First-principles data

- CoPt3 (space group R-3m): SOGGA DOS within ~0.2 eV of E$_F$ 1.129 states/eV per atom, Fermi-surface average of v$_F$ 4.103 10⁵ m/s, spin polarization P close to the Fermi level -23.16 %, maximum spin magnetic moment on a single atom 1.997 μB [expt.: CoPt3 (L1_2 ordered, Pm-3m): ordered moment 1.64 μB (for Co, bulk, chemically ordered, polarized neutron scattering)]
- YSeS (space group P1): optB86b-vdW (remark: doubtful: it includes the strain energy of another functional's geometry) excess enthalpy over a mechanical mixture of C2/m YS$_2$ and C2/m YSe$_2$ 23.91 meV per atom
- Zr2Ni3Sn2 (space group R3m), (11-20) surface, 4.3 Å film: HISS E$_{vac}$ − E$_F$ 4.04 eV
- Zr$_6$CoIn$_2$ (space group P$\bar{6}$2m, hexagonal), magnesium-on-indium substitution, 16.7% Mg: DFT (LDA) DOS within ~0.4 eV of E$_F$ 1.171 states/eV per atom
- HfIrCoIn (space group F$\bar{4}$3m, cubic), (1 1 0)-oriented surface, 6.7 Å film: DFT-r2SCAN magnetic moment 0.22 Bohr magnetons per atom
- Y$_2$ZnIn (space group Fm$\bar{3}$m, cubic), neutral yttrium vacancy defect, 32-atom cell: r2SCAN+D3(BJ)-ATM+SOC DOS within ~0.4 eV of E$_F$ 0.629 states/eV per atom
- Sc$_{12}$TiIn$_3$ (space group P4/mmm, tetragonal), neutral titanium-on-scandium antisite (site 3 of 5), 32-atom cell: r2SCAN+rVV10 DOS within ~0.4 eV of E$_F$ 1.358 states/eV per atom
- TiNi$_2$Cu (space group Pmmn, orthorhombic), (1 0 0)-oriented surface, 6.3 Å film: DFT-HSE06 DOS within ~0.2 eV of E$_F$ 0.293 states/eV per atom
- Rb$_3$LuF$_6$ (space group C2/m, monoclinic), bromine-on-fluorine substitution (3-fold site), 1 in 18: TM (remark: doubtful: it includes the strain energy of another functional's geometry) substitution energy 2.25 eV
- Mg$_2$Zn$_2$CdSe$_4$Te (space group Cm, monoclinic): DFT-PBEsol E$_f$ -0.75 eV per atom
- MnFe$_4$Al$_3$ (space group P4/mmm, tetragonal), cadmium-on-aluminum substitution (8-fold site), 1 in 12: DFT-PBEsol lattice constant a 2.750 Å, length of lattice vector c 12.36 Å, ⟨d$_{NN}$⟩ (dopant site, 8-fold coordination) 2.653 Å, volumetric strain based on volume per atom 4.348 %
- Mg$_2$SnO$_4$ (space group Cmc2$_1$, orthorhombic): WC (remark: doubtful: it includes the strain energy of another functional's geometry) E$_f$ -2.29 eV per atom